{"compound": "RhPtGa4", "space_group": "P4/mmm, no. 123", "method": "DFT (r2SCAN)", "wavelength (dip in reflectance) [nm]": 430, "reflectance (dip in reflectance) [%]": 39}
{"compound": "LaMg4Al2", "space_group": "Cmmm, no. 65", "method": "DFT (r2SCAN)", "wavelength (dip in reflectance) [nm]": 550, "reflectance (dip in reflectance) [%]": 65}
{"compound": "Hg", "space_group": "R-3m, no. 166", "method": "DFT (r2SCAN)", "wavelength (dip in reflectance) [nm]": 630, "reflectance (dip in reflectance) [%]": 34}
{"compound": "ScIrPtAl", "space_group": "F-43m, no. 216", "method": "DFT (r2SCAN)", "wavelength (dip in reflectance) [nm]": 460, "reflectance (dip in reflectance) [%]": 29}
{"compound": "CaMg5Ni2", "space_group": "Immm, no. 71", "method": "DFT (r2SCAN)", "wavelength (dip in reflectance) [nm]": 660, "reflectance (dip in reflectance) [%]": 62}
{"compound": "SrLa2P", "space_group": "R-3m, no. 166", "method": "r2SCAN+rVV10", "wavelength (dip in reflectance) [nm]": 440, "reflectance (dip in reflectance) [%]": 20}
{"compound": "TiPt2Zn2", "space_group": "Cmmm", "method": "DFT (r2SCAN)", "wavelength (dip in reflectance) [nm]": 410, "reflectance (dip in reflectance) [%]": 44}
{"compound": "LaMnCo2", "space_group": "R-3m, no. 166", "method": "DFT (r2SCAN)", "wavelength (dip in reflectance) [nm]": 410, "reflectance (dip in reflectance) [%]": 43}
{"compound": "BaAg2Al6", "space_group": "P4/mmm, no. 123", "method": "DFT (r2SCAN)", "wavelength (dip in reflectance) [nm]": 660, "reflectance (dip in reflectance) [%]": 72}
{"compound": "Yb2S3", "space_group": "R-3c, no. 167", "method": "DFT (r2SCAN)", "wavelength (dip in reflectance) [nm]": 650, "reflectance (dip in reflectance) [%]": 10}
{"compound": "LaMg2Au4Zn", "space_group": "R-3m, no. 166", "method": "DFT (r2SCAN)", "wavelength (dip in reflectance) [nm]": 550, "reflectance (dip in reflectance) [%]": 62}
{"compound": "Y2CrZnC", "space_group": "P4/mmm", "method": "DFT (r2SCAN)", "wavelength (dip in reflectance) [nm]": 670, "reflectance (dip in reflectance) [%]": 44}
{"compound": "Pu3Pb", "space_group": "Pm-3m, no. 221", "method": "DFT (r2SCAN)", "wavelength (dip in reflectance) [nm]": 460, "reflectance (dip in reflectance) [%]": 50}
{"compound": "La4GaTe2Se", "space_group": "P2/m", "method": "r2SCAN+rVV10", "wavelength (dip in reflectance) [nm]": 420, "reflectance (dip in reflectance) [%]": 22}
{"compound": "Sc3RhPt2", "space_group": "Cmmm", "method": "DFT (r2SCAN)", "wavelength (dip in reflectance) [nm]": 460, "reflectance (dip in reflectance) [%]": 23}
{"compound": "ZrTi3Ru2", "space_group": "P4/mmm", "method": "DFT (r2SCAN)", "wavelength (dip in reflectance) [nm]": 490, "reflectance (dip in reflectance) [%]": 54}
{"compound": "TiNbSnB", "space_group": "P-6m2, no. 187", "method": "DFT (r2SCAN)", "wavelength (dip in reflectance) [nm]": 700, "reflectance (dip in reflectance) [%]": 46}
{"compound": "ZrAuB", "space_group": "Cmcm, no. 63", "method": "DFT (r2SCAN)", "wavelength (dip in reflectance) [nm]": 490, "reflectance (dip in reflectance) [%]": 43}
{"compound": "Mg3Ni2Ga3", "space_group": "Cmcm, no. 63", "method": "DFT (r2SCAN)", "wavelength (dip in reflectance) [nm]": 460, "reflectance (dip in reflectance) [%]": 53}
{"compound": "Ba2AuIn3Sn4", "space_group": "P-4m2", "method": "DFT (r2SCAN)", "wavelength (dip in reflectance) [nm]": 520, "reflectance (dip in reflectance) [%]": 56}
{"compound": "ScTa5C6", "space_group": "C2/m, no. 12", "method": "DFT (r2SCAN)", "wavelength (dip in reflectance) [nm]": 470, "reflectance (dip in reflectance) [%]": 26}
{"compound": "Li2BaZn2Si2", "space_group": "R-3m, no. 166", "method": "DFT (r2SCAN)", "wavelength (dip in reflectance) [nm]": 650, "reflectance (dip in reflectance) [%]": 33}
{"compound": "Ta6NiRu5", "space_group": "Immm, no. 71", "method": "DFT (r2SCAN)", "wavelength (dip in reflectance) [nm]": 580, "reflectance (dip in reflectance) [%]": 51}
{"compound": "Sc6C2NS3", "space_group": "C2/m, no. 12", "method": "DFT (r2SCAN)", "wavelength (dip in reflectance) [nm]": 400, "reflectance (dip in reflectance) [%]": 28}